## tetragonal TlPb₂Cl₆ (space group P4₂/mnm, tetragonal)
r²SCAN+rVV10 results
computed bandgap energy: 0.00 eV

## La3Zn2Al3 (space group Cmcm)
r2SCAN meta-GGA results
ε2^inter(3 eV): 11
ε2^inter(5 eV): 6.9

## orthorhombic Sr₂PdAu₃ (space group Pmm2, orthorhombic)
r2SCAN meta-GGA results
free-carrier plasma frequency: 4.54 eV
rms Fermi velocity ⟨v_F²⟩^(1/2): 7.87 ×10⁵ m/s
product of resistivity and mean free path: 19.3 ×10⁻¹⁶ Ω m²
min. plasma freq.: 3.71 eV
maximum plasma frequency: 5.20 eV
ρλ product along the best axis: 14.1 ×10⁻¹⁶ Ω m²

## triclinic Mg₂In₅Ga₂ (space group P-1, triclinic)
r2SCAN meta-GGA results
small-sphere absorption in water over the 400–700 nm range: 5.9 μm²/μm³
small-sphere absorption in water over the 700–1350 nm range: 1.6 μm²/μm³

## Hf2Rh9Sn (space group P4/mmm)
r2SCAN meta-GGA results
free-carrier plasma frequency: 4.63 eV
rms Fermi velocity ⟨v_F²⟩^(1/2): 4.16 ×10⁵ m/s
product of resistivity and mean free path: 10.2 ×10⁻¹⁶ Ω m²
min. plasma freq.: 3.80 eV
maximum plasma frequency: 4.99 eV
ρλ product along the best axis: 8.89 ×10⁻¹⁶ Ω m²

## triclinic Fe₁₃O₁₅ (space group P-1, triclinic)
r²SCAN+U results
total magnetic moment per atom: 0.00 μB per atom

## monoclinic Sr₂Pd₆GeBi (space group C2/m, monoclinic)
r2SCAN meta-GGA results
density of states at the Fermi energy: 0.42 per eV per atom

## C12H8Cl2N2Pb (space group C2/c)
r²SCAN+rVV10 results
bulk elastic modulus: 13 GPa